adsorbed Mo monomer at a type-B step (triangular microfacet) on Mg(0001); r²SCAN+rVV10 (remark: the adatom is metastable, as it's lower once it enters or rearranges the surface; functionals disagree on its spin); distance to the nearest Mg atom (at the step's foot): 2.84 Å; magnitude of its Hirshfeld spin moment (at the step's foot): 4.16 μB